First-principles data

When the band of the Si-O stretch of OH bonded to Si (2 modes per cell) at the reacting site before the step O-H* + MoO2Cl2 → O-MoO2Cl* + HCl on 2×1-reconstructed (100) face of silicon with each row consisting of identically oriented OH–Si–Si–H dimers (1.2 nm² cell) is calculated with DFT-PBEsol, the intensity-weighted mean harmonic frequency is 797 cm-1.

When F⁻-mediated splitting of SiF3-NHSi(CH3)3 (SiCN model cluster) at its Si–N bond under aqueous conditions (3 further explicit waters, etchant at 1 mol/L, associative path) is calculated with r2SCAN-D4/SMD//B3LYP-D4 (remark: this method missed its lab check), the relative Gibbs energy of intermediate 3 (adduct, 25 °C, separated reactants = 0) is -49.7 kJ/mol, the free energy of the Si–N bond-breaking transition state TS4 relative to the isolated reactants at 25 °C is -22.6 kJ/mol and the Gibbs free energy of the product complex relative to the separated reactants at 25 °C is -47.8 kJ/mol.

We ran DFT-PBEsol on the band of the Si-O stretch of OH bonded to Si (mixed with the motion of the slab's own bonds; the higher in wavenumber of 2 such; one mode per cell) at the reacting site after the step Mg-O-H* + HfCl4 → Mg-O-HfCl3* + HCl (earlier: MgCp2 binds at O-H and loses Cp as CpH, then H2O replaces the grafted group's Cp with OH, releasing CpH) on α-cristobalite SiO2(101) with 4.9 single silanols per nm² (1.6 nm² cell) (remark: the product may have lower forms) and found that its mean bond distance of the stretching bonds is 1.623 Å.

When a Zn atom (bonded to 4 O at 1.95 to 2.03 Å) in amorphous Ga-Zn oxide (Ga:Zn = 1:5) (defect-free, quenched sample 5) is calculated with DFT (r2SCAN) (remark: such values missed their lab check; a learned potential made the glass), the ⁶⁷Zn quadrupole coupling constant (C_Q) is 31.9 MHz and the quadrupole asymmetry parameter η is 0.25.

We ran rev-vdW-DF2 on Co(tmeda)Cl2 adsorbed on Co/Si-terminated CoSi(100) precovered with 6.4 Cl per nm² (1.56 nm² cell, tmeda: tetramethylethylenediamine) (remark: this method missed its lab check on clean surfaces) and found that its adsorption energy E_ads (negative = bound) is -1.25 eV.

When Cu on Zn's site next to In on Zn's site in wurtzite ZnO in P63mc (charge +1, spin 1/2, about C1 symmetry, nucleus: Cu with 4 O at 1.91 to 2.14 Å, part of the defect and with the most spin) is calculated with r2SCAN on HSE06 geometries (remark: not checked against measurements), the ⁶³Cu quadrupole coupling constant C_Q is 101 MHz.

When R3m-phase InGaZnO4 doped on the Zn site at P/(P + Zn) = 11.1 at.% (1.4×10²¹ P atoms/cm³) (crystal with Ga and Zn in separate layers, periodic array of neutral dopants, at the undoped r2SCAN lattice, site symmetry m, no spin-orbit coupling) is calculated with LAK on r2SCAN geometries (remark: the same calculation in HSE06 missed its lab check; the host is distorted throughout the cell; another form is close in energy, and other methods may prefer it), the calculated ΔE_g (undoped host, same electron density, jellium background) is 0.017 eV, the optical gap widening in a charged cell of the undoped host with as many extra electrons and a uniform positive background is 1.343 eV, the m*_opt (undoped host + jellium, same electron concentration) is 0.465 m_e and the bare plasma energy of the jellium-doped host at the same electron density is 2.01 eV.

We ran HSE06 (partly with r2SCAN force constants) + T-matrix on a substitutional hafnium impurity at the aluminum site in alpha-alumina in R-3c, No. 167 (charge +1) (remark: not checked against measurements; the defect's scattering is probably a little low; a charged defect's resonance can depend on the cell's size) and found that its lowest-lying phonon scattering resonance frequency, phase-shift derived, sharp or broad is 3.6 THz.